Calculated properties

| compound | space group | system | functional | remark | result |
|---|---|---|---|---|---|
| gaseous SiF(OH) | - | name: fluoro(hydroxo)silicon | B2GP-PLYP-D3(BJ)//ωB97X-D3(BJ) | not checked against measurements | vertical ionization energy 10.41 eV; adiabatic ionization energy 9.77 eV |
| Ca/Si co-substituted wurtzite AlN with cation-site fractions of 16.7% Ca and 16.7% Si | - | stress-free, one quasi-random Al32Ca8Si8N48 cell, single domain | LDA | not checked against measurements | piezoelectric constant e31 -0.63 C/m²; piezoelectric constant e15 -0.41 C/m²; piezoelectric constant e31,f of a clamped film -1.11 C/m² |
| parallel bilayer of PtSe2 on ZrS2 in AbC CaB stacking | - | sites lettered from the bottom, anions in capitals, strained to a common lattice | HSE06-D3(BJ) on r2SCAN+rVV10 geometries | not checked against measurements; sensitive to the layer spacing, which this method didn't relax | energy relative to AbC AbC stacking 147.35 meV per unit cell |
| amorphous InGaZnO_x (In/Ga/Zn molar ratio 4/1/1) | - | O atom (neighbours In at 2.06 Å (which has 5 O), In at 2.09 Å (5 O), In at 2.11 Å (5 O)), defect-free, quenched sample 1, 1 eV broadening, energy scale calibrated to ZnO's measured peak | r2SCAN with half a core hole | not checked against measurements; a learned potential made the glass | peak cross-section of the O K-edge absorption (1st of 3 peaks) 0.85 Mb; peak cross-section of the O K-edge absorption (2nd of 3 peaks) 0.86 Mb; peak cross-section of the O K-edge absorption (3rd of 3 peaks) 0.50 Mb |
| interstitial O in amorphous InGaZnO4 of low density (5.24 g/cm³) | - | at a site where it rests at charge 0 as a peroxide ion, with O bonded to Ga at 1.86 Å, In at 2.18 Å, and O bonded to Zn at 2.02 Å, In at 2.18 Å | HSE06 | a learned potential made the glass; not checked against measurements, and a related check on crystals missed; a single hole may be bound too weakly; one site in one model | transition level below conduction band (0/-1) 0.50 eV; transition level below conduction band (-1/-2) 1.27 eV; transition level above valence band (0/-1) 1.97 eV; transition level above valence band (-1/-2) 1.20 eV |
| loss of C₂H₅ from Al(N(CH₃)₂)(C₂H₅)* to give Al(N(CH₃)₂)* and C₂H₅* on the Al-terminated (110) surface of Al₃Ti | - | - | harmonic transition-state theory on rev-vdW-DF2 | this method missed its lab check on barriers | log10 of the forward rate constant in s⁻¹ (200 °C) 4.0; log10 of the forward rate constant in s⁻¹ (300 °C) 5.7; log10 of the forward rate constant in s⁻¹ (400 °C) 7.0 |
| gaseous MoMeF4 | - | name: tetrafluoro(methyl)molybdenum | ωB97M-V without VV10//ωB97X-D3(BJ) | not checked against measurements | mean static electronic polarizability 8.38 Å³ |
| Nb(110) with 0.8×10¹⁴ Br/cm² on its terrace | - | etch step *NbBr3 + *Br → NbBr4(g) (the Nb is an adatom, and takes Br from the terrace), 1.23 nm² cell | r2SCAN+rVV10 | the saddle may be that of another motion | Nb-Br distance at the transition state (a bond that the reaction forms) 3.91 Å; Nb-Br distance at the transition state (a bond that the reaction breaks, shortest of 4) 2.65 Å; Nb-Br distance at the transition state (a bond that the reaction breaks, longest of 4) 4.33 Å; lower bound on the transition state's imaginary frequency 46 cm-1 |
| amorphous SiO2 with 4.1 OH per nm², carrying the product of O-H* + MoCp2H2 → O-MoH(C5H5)2* + H2 | - | reaction MoH(C5H5)2* + H2 → MoH2(C5H5)2* + H* (with that H on an atom that held the fragment), 1.45 nm² cell | rev-vdW-DF2//r2SCAN+rVV10 | not checked against measurements; an approximate top, which may be no true saddle; one patch of a glass that a learned potential made; the precursor's own reaction is doubtful; the slab has a lower form | activation barrier (from the adsorbed state) 1.21 eV; transition-state energy (relative to the separated reactants) 1.07 eV |
| polar orthorhombic (space group No. 29) ZrO₂ with Ca on 3.12% of cation sites, compensating V_O on 1.56% and uncompensated V_O on 1.56% of O sites | - | stress-free, one quasi-random Zr31CaO62 cell, single domain, axis 1 the long one and 3 along the polarization as counted from fluorite | r2SCAN+rVV10 | - | clamped-ion piezoelectric constant e33 0.61 C/m²; internal-strain part of the piezoelectric constant e33 -2.24 C/m²; clamped-ion elastic constant C33 409 GPa |
| stack of α-In2Se3-type Ga2Se3 (fourfold side down), α-In2Se3-type Ga2Se3 (fourfold side up) and α-In2Se3-type Ga2Se3 (fourfold side down) (bottom to top) in AbBcA BcAaB AbBcA stacking | - | sites lettered from the bottom, anions in capitals | LDA | not checked against measurements; the LDA lacks long-range dispersion | interlayer binding energy (per interface) 10.11 meV/Å² |
| HF on θ = 0.25 ML O (fcc hollows, 2×2) on Ir(111) | - | coverage 0.98 per nm², intact | r2SCAN+rVV10 | at best metastable, as a reacted form is lower in r2SCAN+rVV10 | net Bader charge on the adsorbate 0.01 e; work function change on adsorption -0.05 eV |
| gas-phase electron-impact dissociative ionization e + IrI(CO)₂ → Ir(CO)₂⁺ + I + 2e | - | - | PBE0-D3(BJ)//ωB97X-D3(BJ) | not checked against measurements; a ground state's spin is unsure | thermochemical threshold energy at 0 K 11.36 eV |
| amorphous HfO2 with 6.7 OH per nm² | - | reaction O-H* + Ru(EtCp)2 → O-Ru(EtCp)* + EtCpH (Ru(EtCp)2 = bis(ethylcyclopentadienyl)ruthenium) at a full inhibitor layer of (dimethylamino)trimethylsilane (bound by SiMe3(NMe2) + H* → SiC3H9* + C2H7N; 2.5 per nm²), 1.19 nm² cell, gas at 10 Pa | transition-state theory on rev-vdW-DF2//r2SCAN+rVV10 | not checked against measurements; an unconfirmed saddle; one patch of a glass that a learned potential made; with estimated vibrations | log10 of the net rate per site in s⁻¹, ignoring competing reactions (150 °C) -31.5; log10 of the net rate per site in s⁻¹, ignoring competing reactions (250 °C) -25.8; log10 of the net rate per site in s⁻¹, ignoring competing reactions (350 °C) -22.0 |
| AlN(0001), with NH2 on three in four of the top Al atoms and NH3 on the rest, carrying the product of N-H* + Mo(NtBu)2(NMe2)2 → N-Mo(NtBu)2(NMe2)* + HNMe2 | - | reaction Mo(NtBu)2(NMe2)* + H2 → MoH(NtBu)(NHtBu)(NMe2)*, 1.00 nm² cell | r2SCAN+rVV10 | the polar slab has an unscreened field; the precursor's own reaction is doubtful | length of the new H-N bond in the product 1.01 Å; length of the new Mo-H bond in the product 1.74 Å |
| dissociative electron attachment to gas-phase HCOCl yielding H⁻ and ClCO | - | - | CCSD(T)//ωB97X-D3(BJ) | not checked against measurements | thermochemical threshold energy at 0 K 3.14 eV |
| wurtzite ZnO | P63mc | Mg on Zn's site next to Mg on Zn's site, charge 0, atom: Mg with 4 O at 1.96 Å, part of the defect | r2SCAN ΔSCF | such values missed their lab check, which had only other elements; the frozen core may make Mg's shifts 10 to 20% too large | core-level Mg 2p binding-energy shift (relative to Mg on Zn's site at charge 0) 0.01 eV; initial-state part of the Mg 2p shift (relative to Mg on Zn's site at charge 0) 0.00 eV; final-state (screening) part of the Mg 2p shift (relative to Mg on Zn's site at charge 0) 0.01 eV |
| zirconium tin carbide MAX phase | - | r2SCAN structure | LAK + Boltzmann transport with a constant relaxation time | the same calculation in r2SCAN missed its lab check on Hall coefficients for a constant mean free path; a component's sign depends on the scattering that is assumed | ordinary weak-field Hall coefficient at 295 K (negative if electron-like) (field along a) -3.90 ×10⁻¹⁰ m³/C; ordinary weak-field Hall coefficient at 295 K (negative if electron-like) (field along c) -1.03 ×10⁻¹⁰ m³/C; ordinary weak-field Hall coefficient at 295 K (negative if electron-like) (averaged over directions) -2.94 ×10⁻¹⁰ m³/C |
| amorphous In-Ga-Zn oxide (In:Ga:Zn = 1:1:2) | - | O atom (neighbours Ga at 1.88 Å (which has 4 O), In at 2.09 Å (6 O), In at 2.16 Å (5 O); 2.43 Å from the defect) at interstitial H (charge -1; as H on metal; nearest metals Ga at 1.6 Å, Ga at 2.4 Å, In at 2.4 Å, Zn at 2.5 Å and Zn at 3.2 Å) | LAK ΔSCF on r2SCAN geometries | not checked against measurements; a learned potential made the glass; usually not the lowest form at this charge; without the cell's charged background, about 0.2 eV higher per unit of positive charge | core-level O 1s binding-energy shift (relative to its element's mean in the defect-free film) -0.62 eV |
| isolated neutral Rb–Lu diatomic system | - | lowest electronic state found | scalar-relativistic r2SCAN | - | highest occupied orbital energy (0.8 Å apart) -3.86 eV; highest occupied orbital energy (0.9 Å apart) -4.09 eV; highest occupied orbital energy (1 Å apart) -3.94 eV; highest occupied orbital energy (1.1 Å apart) -3.69 eV; highest occupied orbital energy (1.2 Å apart) -3.96 eV; highest occupied orbital energy (1.3 Å apart) -3.19 eV |
| zinc-blende aluminium arsenide | - | aluminum vacancy defect, charge -3, atom: As with 3 Al at 2.40 to 2.41 Å, 2.2 Å from the defect | HSE06 ΔSCF on r2SCAN geometries | such values missed their lab check | core-level As 3d binding-energy shift (relative to the perfect crystal) -1.76 eV |
| gaseous RuF2(OH)⁺ | - | triplet, cation of: difluoro(hydroxo)ruthenium | B2GP-PLYP-D3(BJ)//ωB97X-D3(BJ) | - | electronic energy of the quintet relative to the triplet 0.18 eV |
| interstitial H near the interface of orthorhombic HfO2(100) on amorphous SiO2 | - | 0.8 Å into the amorphous SiO2 from interface 2, bonded to 1 O at charge +1, bonded to 2 Hf at charge -1 | HISS | one site in one model; shallow levels aren't counted; its depth differs with its charge | stable charge with the Fermi level at the VBM of orthorhombic HfO2 1 e; stable charge with the Fermi level at the CBM of orthorhombic HfO2 -1 e |
| bare Si(100) in the p(2×2) buckled-dimer reconstruction | - | C atom (bonded to 3 H and Pt; C-Pt 2.10 Å) of intact adsorbed Pt(MeCp)Me3, coverage 0.85 per nm² | r2SCAN ΔSCF on r2SCAN+rVV10 geometries | not checked against measurements; partly dissociated, with a bond stretched by over 18%; at best metastable, as a reacted form is lower | initial-state part of the C 1s shift (relative to C bonded to 3 H and Pt in gaseous Pt(MeCp)Me3) 0.58 eV |